Computed values

- Hf₀.₅Zr₀.₅O₂ in space group Pca2₁ (No. 29), coherently strained (011) film, +2% biaxial, disorder represented by one Hf₁₆Zr₁₆O₆₄ quasirandom cell, single ferroelectric domain, 1-axis long, 3-axis parallel to the fluorite-referenced polarization: DFT (PBEsol) (remark: not checked against measurements) effective thin-film piezoelectric coefficient d33,f (substrate-clamped, along the surface normal) -3.00 pm/V